First-principles data

According to r²SCAN with HSE06 band edges, YTe on ZnSe(110) (remark: this method failed its lab check) has a Schottky barrier height for electrons of 0.65 eV and a Schottky barrier height for holes of 1.64 eV.
At the r²SCAN+rVV10 with HSE06 band edges level, BaSb2O6(11-20)/HfSiO4(110) shows a VBO (BaSb2O6 relative to HfSiO4) of 0.45 eV and a CBO (BaSb2O6 relative to HfSiO4) of -1.98 eV.
At the r²SCAN+rVV10 with HSE06 band edges level, a Cu(110)/MgB7(011) stack (remark: this method failed a lab check: a barrier's change between two metals on one substrate) shows a Schottky barrier height for electrons of 1.29 eV and a Schottky barrier height for holes of 0.86 eV.
At the r²SCAN+rVV10 level, the monoclinic MoO2(010)/BaMg2Bi2(0001) interface (remark: this method failed a lab check: work of separation) shows an interface separation energy of 0.96 J/m^2.